{"compound": "OH-terminated amorphous SiO2 (4.1 OH nm⁻²)", "system": "reaction [C2H3O2]* + Ru(cymene)(chd) → [C2H3O2]Ru(cymene)* + chd (Ru(cymene)(chd) = (1,3-cyclohexadiene)(p-cymene)ruthenium) at a full inhibitor layer of acetic acid (bound by AcOH + OH* → C2H3O2* + H2O; 3.4 per nm²), less one molecule per cell,, 1.45 nm² cell", "method": "ωB97M-V//r²SCAN+rVV10", "remark": "not checked against measurements; one patch of a glass that a learned potential made; the slab has a lower form", "ΔE_r for non-interacting reactants going to non-interacting products [eV]": 1.66}
{"compound": "SiH2F* → SiH2* + F* on Mo(110)", "method": "optB88-vdW//rev-vdW-DF2", "remark": "not checked against measurements", "energy of reaction with all species adsorbed separately [eV]": 0.09}
{"compound": "clean Ru(0001) surface", "system": "reaction [C3H8N]* + Hf(NMe2)4 → NMe2* + [C3H8N]Hf(NMe2)3* (Hf(NMe2)4 = tetrakis(dimethylamido)hafnium) at a full inhibitor layer of trimethylamine (bound by NMe3 → C3H8N* + ½ H2; 3.2 per nm²), 1.57 nm² cell", "method": "optB88-vdW//r²SCAN+rVV10", "remark": "not checked against measurements", "reaction energy from the separated reactants to the adsorbed products [eV]": 0.45}
{"compound": "the reaction MoOCl4* → MoOCl3* + Cl* on Si-terminated hexagonal MoSi2(10-11)", "method": "r²SCAN+rVV10//rev-vdW-DF2", "remark": "this method puts whole depositions too far uphill", "energy of reaction with all species adsorbed separately [eV]": -0.67}
{"compound": "Cl-terminated Si(100)-(2×1), one Cl per dimer atom", "system": "etch step (*Ge)SiCl3 → *GeCl + SiCl2(g) (SiCl2 leaving; once the site has reacted with 2 Cl2; Ge in place of two of the site's Si neighbours), 1.18 nm² cell", "method": "RPBE//r²SCAN+rVV10", "remark": "r2SCAN+rVV10 missed its lab check on desorption; includes the strain of a crowded layer", "energy of reaction with the products at infinite separation [eV]": -0.39, "desorption energy of the gaseous reaction product [eV]": -0.77}
{"compound": "*HCOOH + *F → *HCOO + *HF on W(110)", "method": "r²SCAN+rVV10//rev-vdW-DF2", "remark": "not checked against measurements", "energy of reaction with all species adsorbed separately [eV]": 0.57}
{"compound": "*CH3 + *O → *CH2 + *OH on Rh(111)", "method": "r²SCAN+rVV10//rev-vdW-DF2", "remark": "not checked against measurements; the slab's lower magnetic state isn't used", "energy of reaction with all species adsorbed separately [eV]": 0.05}